* C$_{4}$Ge$_{5}$Si [Cm, #8]: GFN1-xTB (tight binding) θ$_{D}$ from elastic constants 470.5 K
* Ag2Au2TeSe [Cmm2]: MACE-MPA-0+D3(BJ) (machine-learned potential) θ$_{D}$ from elastic constants 133.8 K
* SiO2 [P1]: PBEsol θ$_{D}$ from elastic constants 416.6 K [experimental value: SiO2 (quartz, P3121): Debye temperature 586 K (single crystal)]
* Al$_{2}$BaMgSi [Imm2, #44]: PBEsol θ$_{D}$ from elastic constants 381.2 K
* Zr3TaCN3 [Amm2]: PBEsol θ$_{D}$ from elastic constants 638.2 K
* Se$_{2}$TeZn$_{3}$ [P3m1, #156]: PBEsol+U+D4 θ$_{D}$ from elastic constants 252.3 K
* Cu$_{2}$NiSr [R3m, #160]: HSE06 θ$_{D}$ from elastic constants 256.0 K
* Cs$_{2}$F$_{3}$O$_{3}$RbW [R3, #146]: PET-OMat-S (machine-learned potential) θ$_{D}$ from elastic constants 205.2 K